crystal & symmetry & system & method & remark & result & measured \\
\hline
monoclinic As3 Bi1 Cu4 S4 & No. 6 & - & PW91 & doubtful: it includes the strain energy of another functional's geometry & formation enthalpy -0.2 eV per atom & - \\
diantimony tritelluride & - & nanosheet & DFT (r2SCAN) & - & m$_{h}$* (harmonic average over directions) 0.740 m0 & - \\
LaRhGe3 & I4mm & +3% biaxial strain in the (110) plane, other dimensions held & DFT-PBEsol & - & electronic density of states near the Fermi level (within about 0.2 eV) 0.324 states/eV per atom; energy difference ΔE with respect to the unstrained lattice 24.71 meV per atom; ⟨σ$_{∥}$⟩ (tension positive) 6.420 GPa & - \\
hexagonal Cr1 Sn2 & No. 181 & - & DFT-PBE & not the ground state & N(E$_{F}$) 0.826 states/eV per atom; maximum local spin moment 3.334 μ_B & - \\
TiCo & Pm-3m & -1.5% biaxial strain in the (001) plane & MEAM (force field) & - & volume 12 Å³/atom & - \\
orthorhombic S5 Ta2 & No. 55 & - & DFT-PBEsol & - & energy per atom referenced to the Pmm2 structure -20.70 meV per atom & - \\
Cu2O & Pn-3m & - & hybrid DFT (HSE06) & - & computed band gap E$_{g}$ 2.1 eV & band gap 2.2 eV (0 K) \\
monoclinic ordered Hf$_{0.25}$Zr$_{0.75}$O$_{2}$ & No. 3 & - & SevenNet-0 (machine-learned potential) & - & bulk modulus K 152 GPa & - \\